Calculated properties

[DFT (PBEsol)] GeTiO4 in Pmc2_1, No. 26: lowest optical phonon at the zone centre (negative if imaginary) = 81.38 cm⁻¹, mean lattice thermal conductivity at 300 K = 7.026 W/(m K), mean lattice thermal conductivity at 300 K with a single isotope of each element = 7.064 W/(m K)
[rVV10] SrTe2O6 in R3, No. 146: elastic constant C44 = 27.80 GPa, highest zone-centre vibration of the computed cell = 648.5 cm⁻¹, Poisson's ratio (Hill average) = 0.314
[r²SCAN+SOC] YZrIn in I4mm, No. 107: energy of formation = -0.31 eV/atom
[r²SCAN+D3(BJ)] ZrTi2Se6 in R-3, No. 148, ε_biax = +3% in the (0001) plane: lowest optical phonon at the zone centre (negative if imaginary) = 60.55 cm⁻¹